At the r²SCAN with independent particles and HSE06's gap, at long wavelengths level, tetragonal La2Zr2O5Se2 (I4/mmm) shows a Δn(ω→0) in the IPA of 0.020 and a static refractive index in the independent-particle approximation of 2.29.
At the hybrid DFT (HSE06) level, Ca2FeIrO6 (P21/c) shows a calculated E_gap of 1.30 eV.
According to DFT (r2SCAN), rhombohedral YCu4P2 (R-3m) has a net magnetic moment μ of 0.00 μ_B/atom.
At the DFT (r2SCAN) level, orthorhombic Sr2Ni5Zn5 (Pmmm) shows a density of 6.99 g/cm^3, a decomposition energy ΔE_d (compound minus competing phases) of 34 meV/atom, an atomization energy per atom of 3.03 eV per atom and a N(E_F) of 0.44 per eV per atom.